Computed values

Task: estimate the optB88-vdW//rev-vdW-DF2 result for (CH3)3CN adsorbed on the nitrogen-terminated (10-11) face of epsilon-phase TaN (remark: the same calculation in rev-vdW-DF2 missed its lab check).
Answer: formation energy (gas-phase references: CH4, NH3, H2) 0.38 eV

Q: What does r2SCAN+rVV10 give for an adatom of H on free-standing monolayer MoS2 (2H) under 2% biaxial tension (remark: such values missed their lab check)?
A: The transition level ε(+/0) measured from the VBM is 0.84 eV, the transition level ε(+/0) measured down from the CBM is 0.46 eV and the defect level ε(+1/0) with respect to the vacuum level is -5.18 eV.

Q: What does r²SCAN give for the complex formed by substitutional B and substitutional Sb (B_{Si}–Sb_{Si}) in c-silicon (charge 0, C3v symmetry, local vibrational mode: the highest of 2, 2-fold degenerate)?
A: The Δω_harm (¹¹B→¹⁰B at defect B) is 24.9 cm^-1.

Q: What does PBEsol on rescaled r2SCAN geometries give for a suspended 1.85 nm diameter [100]-oriented nanowire of IrAl (space group Pm-3m) (60 atoms per repeat, as Al30Ir30, 300 K, current along the wire) (remark: not checked against measurements; the k-mesh may miscount a channel)?
A: The ballistic conductance Gb is 22.9 G₀, the ballistic Landauer conductance per cross-sectional area G/A is 0.661 ×10¹⁵ S/m², the bulk-normalized ballistic conductance per area is 1.93 and the fraction of bulk conductivity at the same constant scattering time is 1.62.

Q: What does PBEsol give for W at the Mo(110)/TiN(001) coincidence interface (one solute atom per 0.84 nm², matched at 12:10 surface cells, rotated by 26.2°, TiN strained by -1.9% and -4.1%) (remark: not checked against measurements; an idealized interface, with no sites tried inside the TiN)?
A: The E_seg at the most favorable segregation site, relative to a substitutional site in bulk Mo (negative if bound) is 0.02 eV.

Task: estimate the transition-state theory on r2SCAN+rVV10 result for the reaction [S]* + Hf(NMe2)4 → NMe2* + [S]Hf(NMe2)3* (Hf(NMe2)4 = tetrakis(dimethylamido)hafnium) at a full inhibitor layer of benzenethiol (bound by PhSH → C6H5* + S* + ½ H2; 1.9 per nm²) on Ru (0001), bare (1.57 nm² cell, gas at 10 Pa) (remark: not checked against measurements; from a constrained structure, not a true saddle; the product can fall back, so it assumes a further step that takes 1 s; with estimated vibrations).
Answer: log10 of the net rate per site in s⁻¹ at 150 °C, ignoring competing reactions -26.7, log10 of the net rate per site in s⁻¹ at 250 °C, ignoring competing reactions -25.4 and log10 of the net rate per site in s⁻¹ at 350 °C, ignoring competing reactions -24.5

Task: estimate the RPBE ΔSCF on r2SCAN+rVV10 geometries result for a B atom (in BCl2; bonded to 2 Cl, and to O of the surface) of reacted BCl3 (split into BCl2 (on Mo and O) and Cl (on Mo)) on (110) surface of molybdenum with a 2×1 superstructure of oxygen in threefold hollows at half-monolayer coverage (coverage 0.89 per nm²) (remark: its lab check passed, but had no case like this; other products may be lower).
Answer: B 1s binding energy (referenced to the Fermi level, calibrated to one measured line) 192.05 eV

Q: What does r²SCAN give for an O atom (bonded to 1 In, 1 Ga and 1 Zn; 3.68 Å from the defect) at interstitial H (charge +1; as a hydroxyl; nearest metals Ga at 2.3 Å, Zn at 2.6 Å, In at 2.6 Å, Zn at 3.1 Å and Zn at 3.4 Å) in InGaZnO4 (amorphous, low density, 5.24 g/cm³) (remark: such values missed their lab check; a learned potential made the glass)?
A: The nuclear quadrupole coupling constant C_Q of ¹⁷O is 4.68 MHz and the asymmetry ηQ of the quadrupole coupling tensor is 0.72.

Q: What does r²SCAN give for sphalerite-type AlN with 4.17% Ti occupancy of the cation sites and 4.17% C occupancy of the anion sites (stress-free, one quasi-random Al46Ti2C2N46 cell) (remark: not checked against measurements)?
A: The energy above the wurtzite phase is 50.5 meV per formula unit.

Task: estimate the harmonic transition-state theory on RPBE//rev-vdW-DF2 result for the surface step CH3CH(CH3)NC(CH3)NC(CH2)CH3* + O* → CH3CH(CH2)NC(CH3)NC(CH2)CH3* + OH* on the (111) face of copper.
Answer: log₁₀(k1/s⁻¹), forward step, per site with θ = 1 for each adsorbed reactant, T = 200 °C -1.3, log₁₀(k1/s⁻¹), forward step, per site with θ = 1 for each adsorbed reactant, T = 300 °C 1.0, log₁₀(k1/s⁻¹), forward step, per site with θ = 1 for each adsorbed reactant, T = 400 °C 2.6 and lg(k_rev/s⁻¹) at 300 °C, site-normalised, unit coverages 3.9

Task: estimate the r2SCAN+rVV10 result for a C atom (in C6H17HfN2O2; bonded to 3 H and C; one of 2 alike) of the adsorbed product of the step O-Hf(NEtMe)3* + H2O2 → O-Hf(NEtMe)2(OOH)* + HNEtMe (earlier: Hf(NEtMe)4 binds at O-H and loses NEtMe as HNEtMe) on SiO2(101) (α-cristobalite, single SiOH: 4.9 nm⁻²) (coverage 0.61 per nm²) (remark: the product may have lower forms).
Answer: C–H bond length 1.09 Å, internuclear distance of the carbon-carbon bond 1.52 Å and height z (z = 0 at the top heavy atom of the adsorbate-free surface) 1.7 Å

Q: What does r2SCAN+rVV10 give for wz-ZnO with a cation-site Mg concentration of 33.3% ((0001) film at +1% biaxial strain, one quasi-random Zn32Mg16O48 cell)?
A: The mean Bader charge on Zn atoms is 1.28 e, the mean Bader charge on Mg atoms is 1.74 e and the mean Bader charge on O atoms is -1.43 e.

Q: What does B2GP-PLYP-D3(BJ)//ωB97X-D3(BJ) give for gaseous V(iPr)Cl3 (name: trichloro(isopropyl)vanadium) (remark: not checked against measurements; spin-contaminated)?
A: The vertical ionization energy is 7.83 eV, the adiabatic IP (cation undergoes rearrangement) is 8.16 eV, the EA_v is 2.83 eV, the adiabatic electron affinity (AEA) is 3.34 eV and the vertical detachment energy of the anion is 3.95 eV.

Q: What does r2SCAN+rVV10 give for single K atom on freestanding 1H-MoSe2 monolayer with one Se vacancy in the top Se layer (where it lands from below)?
A: The QB(K) is 0.89 e, the Hirshfeld magnetic moment of K is 0.00 Bohr magnetons, the spin moment of the whole cell (N↑ − N↓) is 1 Bohr magnetons and the minimum K–Se separation is 3.19 Å.

Task: estimate the LAK on r2SCAN geometries result for an O atom (bonded to 1 Ga and 2 Zn; 2.94 Å from the defect) at an O vacancy (charge 0; the missing O was bonded to 2 Ga and 1 Zn; nearest metals Ga at 1.4 Å, Ga at 1.6 Å, Zn at 1.7 Å, Ga at 3.1 Å and Ga at 3.5 Å) in amorphous phase of In-Ga-Zn-O with 1:1:4 cation stoichiometry (remark: such values missed their lab check; a learned potential made the glass; the sign means little, as η is near 1).
Answer: nuclear quadrupole coupling constant C_Q of ¹⁷O -3.57 MHz

Task: estimate the CCSD(T)//ωB97X-D3(BJ) result for gaseous GaH (name: gallium monohydride).
Answer: vertical ionization energy 8.51 eV